DFT results

| crystal | space group | theory | bulk modulus B [GPa] |
|---|---|---|---|
| MoTa | C2/m | EAM (force field) | 223 |
| LaAg₃As₂ | P-3m1 | DFT-PBEsol | 91 |